Calculated properties

α-cristobalite SiO2(101) with 4.9 single silanols per nm², band of the antisymmetric Hf-Cl stretch of Cl bonded to Hf (one mode per cell) at the reacting site after the step Ta-O-H* + HfCl4 → Ta-O-HfCl3* + HCl (earlier: TaCl5 binds at O-H and loses Cl as HCl, then H2O replaces the grafted group's Cl with OH, releasing HCl (four times)), 1.6 nm² cell; r2SCAN+rVV10 (remark: the product may have lower forms); average length of the stretching bonds: 2.385 Å; Cartesian force constant of the bonded pair projected onto the bond axis: 10.1 eV/Å²